First-principles data

## interstitial O near the interface of amorphous ZrO2 on amorphous Al2O3, 2.6 Å into the amorphous Al2O3 from interface 2, bonded to 2 Al + 1 O at charge +2, bonded to 3 Al at charge -2
TASK results
remark: one site in one model; a metastable level in HSE06; the glass itself may hold the carrier; the same calculation in HSE06 missed its lab check
transition level above valence band of amorphous ZrO2 (+2/+1): 0.83 eV